Calculated properties

1. monoclinic NaSH (space group P21/m, monoclinic): PBE+D3(BJ) minimum nearest-neighbour distance for Na 2.585 Å